DFT results

Q: What does r2SCAN meta-GGA give for the bound O–vacancy pair, with the vacancy on the W site, in tungsten semicarbide (P-31m) (O adjacent to 3 W and 1 C) (remark: not checked against measurements)?
A: The binding energy of interstitial oxygen to the vacancy excluding ZPE (positive for attraction) is 1.34 eV and the E_bind(O_i–vacancy) incl. ZPE (attraction positive) is 1.35 eV.

Task: estimate the PBEsol on rescaled r2SCAN geometries result for the bound O–vacancy pair, with the vacancy on the Si site, in molybdenum disilicide (I4/mmm) (O adjacent to 2 Si and 1 Mo) (remark: not checked against measurements).
Answer: binding energy of interstitial oxygen to the vacancy excluding ZPE (positive for attraction) 1.99 eV and trapping energy of interstitial oxygen at the vacancy (positive if trapping is favourable, including r2SCAN zero-point energy) 2.02 eV